DFT results

Formula & Space group & Case & Theory & Remark & Result \\
\hline
the reaction acac* → CH3C(O)CHC(CH2)O* + H* on Co(0001) & - & acac: acetylacetonate & rev-vdW-DF2 & not checked against measurements & reaction energy E$_{rxn}$, non-interacting separate adsorbates -0.12 eV \\
breaking of the silicon-silicon bond in SiH$_{2}$(OH)-SiH(SiH$_{3}$)$_{2}$ (a molecular model of silicon) by the HF$_{2}$⁻ ion in water & - & 3 additional explicit water molecules, 1 M etchant, associative mechanism & PBE0-D3(BJ)/SMD//B3LYP-D4 & this method missed its lab check & Gibbs energy change ΔG for forming the prereaction complex from the separated reactants at 25 °C 17.1 kJ/mol; ΔG$_{TS1}$ relative to the sum of the isolated reactants (Si–F bond making, T = 25 °C) 56.4 kJ/mol; G$_{rel}$ of the 1st intermediate (adduct, T = 25 °C, referenced to separated reactants) 33.3 kJ/mol; G(TS2) − G(separated reactants) for the Si–Si bond-breaking step at 25 °C 45.9 kJ/mol; ΔG of the second intermediate vs. separated reactants (bond broken, new group bound to the center, 25 °C) 37.7 kJ/mol; ΔG‡ for H transfer via TS3 measured from the separated reactants at 25 °C 38.2 kJ/mol \\
reactant complex of the gas-phase reaction Al(CH3CH(CH3)O)(CH3)2 + Si(OH)(OSiH3)3 → Al(CH3CH(CH3)O)(CH3)(OH) + Si(CH3)(OSiH3)3 & - & singlet; second reactant: a molecular model of a lone silanol; surface modeled: silica & PBE0-D3(BJ)//ωB97X-D3(BJ) & not checked against measurements & H(298 K) − ΣH(free reactants, 298 K) -96.3 kJ/mol \\
a 4-layer stack of H-MoTe2 in AbA CaC BcB CbC stacking & - & sites lettered from the bottom, anions in capitals & HSE06 on r²SCAN+rVV10 geometries & not checked against measurements & layer-projected weight of the conduction band minimum (CBM) on layer 1 from the bottom 4 %; layer-projected weight of the conduction band minimum (CBM) on layer 2 from the bottom 21 %; layer-projected weight of the conduction band minimum (CBM) on layer 3 from the bottom 47 %; layer-projected weight of the conduction band minimum (CBM) on layer 4 from the bottom 27 % \\
non-crystalline In–Ga–Zn oxide with [In]:[Ga]:[Zn] = 1:2:1 & - & O atom (neighbours Ga at 1.77 Å (which has 4 O), Zn at 2.01 Å (5 O), In at 2.06 Å (6 O)), pristine structure from quench run 4, 1 eV line broadening, absolute energy scale set by the measured peak of ZnO & LAK with a full core hole on r²SCAN geometries & such values missed their lab check; a learned potential made the glass & onset energy of the oxygen K-edge NEXAFS spectrum at the 0.25 Mb level 531.94 eV; centroid energy of the O K-edge absorption spectrum between 528 and 548 eV 538.53 eV; energy position of peak 1 of 3 in the O K-edge X-ray absorption near-edge structure 535.1 eV; energy position of oxygen K-edge XANES peak 2 of 3 539.2 eV; O K-edge XANES peak position (peak 3 of 3) 542.4 eV \\
ZnInGaO4 & R3m & Mg on Zn's site, ordered model, neutral, averaged over directions & PBEsol (partly with r²SCAN force constants) + T-matrix and Boltzmann transport & the same calculation in r2SCAN missed its lab check; the real, disordered material conducts heat much less well & lattice thermal conductivity (LTC) with 1 × 10^17 defects/cm^3 at room temperature 23.2 W/m·K; phononic thermal conductivity at room temperature with 1 × 10¹⁸ defects per cubic centimeter 23.2 W/m·K; lattice thermal conductivity κ$_{l}$ (300 K, 1e19 defects/cm³) 23.1 W/m·K; κ$_{L}$ at room temperature with 1 × 10²⁰ defects/cm³ 22.0 W/m·K; κ$_{ph}$ (T = 300 K, n$_{def}$ = 1 × 10²¹ cm⁻³) 17.5 W/m·K \\
hydroxylated m-HfO$_{2}$($\bar{1}$11) slab with 2.3 singly coordinated and 2.3 bridge-bonded OH groups per nm² of surface & - & C atom (bonded to 3 H and C; 1.9 Å above the adsorbate-free surface's top heavy atom) of intact adsorbed ZnEt2, surface coverage 0.76 nm⁻² & r²SCAN+rVV10 & - & bond length d(C-H) 1.09 angstrom; bond length d(C-C) 1.53 angstrom \\
gas-phase EI fragmentation SiCl$_{2}$(AsH$_{3}$) + e⁻ → [SiCl(AsH$_{3}$)]⁺ + Cl + 2e⁻ & - & - & PBE0-D3(BJ)//ωB97X-D3(BJ) & not checked against measurements & thermochemical threshold E$_{th}$(0 K) 10.81 eV \\